Simulation summary

HSE06 gives Zr$_{3}$SnH (Pm$\bar{3}$m, cubic) (on the lattice of Ti3SnH) an electronic density of states near the Fermi level (within about 0.2 eV) of 0.901 states/eV per atom.
HSE06 gives NiAgBi$_{4}$ (P4/mmm, tetragonal) a lowest zone-center optical phonon frequency (negative if imaginary) of 37.67 1/cm.